Simulation summary

Task: estimate the PBEsol result for monoclinic Sr2UCu2S5 (C2/m, No. 12) (+1% uniaxial strain along [001]).
Answer: longest distance from U to its first shell of neighbours 2.709 Å and mean transverse strain -0.240 %